| Crystal | Space group | Theory | Remark | Result |
|---|---|---|---|---|
| rhombohedral Hg4SnS4Te | #160 | optB86b-vdW | doubtful: it includes the strain energy of another functional's geometry | energy of formation -0.2 eV per atom |
| tetragonal Ti4WZn3 | #123 | PBEsol+SOC | - | density of states within about 0.2 eV of the Fermi level 0.743 states/eV per atom |
| tetragonal Li4BaN2 | #141 | PET-OMAD-S (machine-learned potential) | - | elastic constant C44 13.88 GPa; Poisson's ratio (Hill average) 0.305; longitudinal speed of sound in a polycrystal 5.120 km/s; transverse speed of sound in a polycrystal 2.714 km/s; elastic Debye temperature 369.4 K |
| rhombohedral ordered Ga0.8Al0.2P | #160 | PET-MAD-S 1.6+D3(BJ) (machine-learned potential) | - | bulk modulus 82 GPa |
| monoclinic Sc4AsSbPBi | #10 | DFT (r2SCAN) | - | volume 23 Å³ per atom |
| monoclinic ordered Ga0.2Al0.8As | #8 | r2SCAN+D4+SOC | doubtful: it includes the strain energy of another functional's geometry | energy of formation -0.6 eV per atom |
| rhombohedral Sc2N | #166 | PET-OMat-S (machine-learned potential) | without LO-TO splitting | top optical phonon 461 cm⁻¹ |
| monoclinic Ca3RhC4 | #12 | DFT (r2SCAN) | - | mean distance from the Rh site to its 2 nearest neighbours 1.997 Å |